First-principles data

reaction Si2Cl6* → 2 SiCl3* on Si-terminated CoSi2(111) precovered with 1.3 iPr-amd per nm², 1.49 nm² cell, iPr-amd: N,N'-diisopropylacetamidinate by r²SCAN+rVV10//rev-vdW-DF2 (remark: the same calculation in rev-vdW-DF2 missed its lab check on clean surfaces' barriers; only an estimate, as no saddle converged) → forward activation barrier from the adsorbed reactant 2.21 eV, TS energy vs. gas-phase reactant 1.66 eV
reaction Ru(tmm)(CO)3* → Ru(tmm)(CO)2* + CO* on Ru(10-15) precovered with 8.9 CO per nm², 1.69 nm² cell, tmm: trimethylenemethane by r²SCAN+rVV10//rev-vdW-DF2 (remark: the same calculation in rev-vdW-DF2 missed its lab check on clean surfaces' barriers; an adsorbed state may be short-lived) → forward activation barrier from the adsorbed reactant 0.12 eV
reaction HCOOH* → HCO* + OH* on Ir(111) precovered with 1.9 (MeCp) per nm², A = 1.61 nm² by rev-vdW-DF2 (remark: this method missed its lab check on clean surfaces' barriers) → forward activation barrier from the adsorbed reactant 0.31 eV, activation energy of the reverse reaction from the separately adsorbed products 0.32 eV
the reaction HCOOH* → HCO* + OH* on Rh(111) precovered with 3.0 PF3 per nm², 1.01 nm² cell by optB88-vdW//rev-vdW-DF2 (remark: the same calculation in rev-vdW-DF2 missed its lab check on clean surfaces' barriers; the barrier may be too high, as the path starts above the reactants' lowest state) → forward activation barrier from the adsorbed reactant 0.59 eV, activation energy of the reverse reaction from the separately adsorbed products 0.53 eV